| Formula | Space group | Functional | Remark | Result |
|---|---|---|---|---|
| Mg₃TeS₂ | Cmc2₁ | AM05 | doubtful | hole effective mass (harmonic mean over directions) 0.768 m₀ |
| RbKAuAs | P2₁/m | PBEsol | doubtful | hole effective mass (harmonic mean over directions) 1.468 m₀ |
| Al6P3As2Sb | Pmm2 | HSEsol | doubtful | hole effective mass (harmonic mean over directions) 0.394 m₀ |
| CdSnSeTe | R3m | r2SCAN | - | hole effective mass (harmonic mean over directions) 0.333 m₀ |
| ScGa₃Al₂N₆ | P4̄m2 | HLE16 | doubtful | hole effective mass (harmonic mean over directions) 0.920 m₀ |
| Na₂PdPtP₂S₈ | Fmmm | r2SCAN | - | hole effective mass (harmonic mean over directions) 1.534 m₀; maximum zone-centre vibrational frequency of the computational cell 580.1 cm-1; mixing enthalpy with respect to I4/mcm NaPdPS₄ and I4/mcm NaPtPS₄ -0.333 meV atom⁻¹ |
| Mg3HgS4 | Cmmm | optB88-vdW | doubtful: the gap is so narrow that the bands may be inverted | hole effective mass (harmonic mean over directions) 0.485 m₀ |
| Zn₂SnSiAsP₃ | P1 | r2SCAN | - | hole effective mass (harmonic mean over directions) 0.234 m₀; maximum zone-centre vibrational frequency of the computational cell 455.5 cm-1; mixing enthalpy with respect to I4̄ Zn₂SnSiAs₄ and I4̄ Zn₂SnSiP₄ 3.385 meV atom⁻¹ |